Simulation summary

Within PBEsol, a neutral V_Rh center (site 2 of 2) in Rh2Sb (#62) (Rh-rich limit, 24-atom supercell) is found to have an energy of formation of 0.55 eV.

A neutral P vacancy (next to 6 Pd and 3 Sc) in ScPdP (P31m) (27-atom cell, from the pure elements) was studied in HSE06 (remark: doubtful: it includes the strain energy of another functional's geometry), where its energy of formation equals 2.13 eV.

A neutral V_Nb center in ZnNbF6 (#148) (32 atoms per supercell, pure elements as reference) was studied in PBEsol, where its energy of formation equals 6.63 eV.

A neutral O_i center in YCuO3 (#62) (40 atoms per supercell, pure elements as reference) was studied in r2SCAN, where its energy of formation equals 1.80 eV.